NiSbF (space group Pmn2<sub>1</sub>) / DFT-r2SCAN / Fermi-level density of states: 0.22 per eV per atom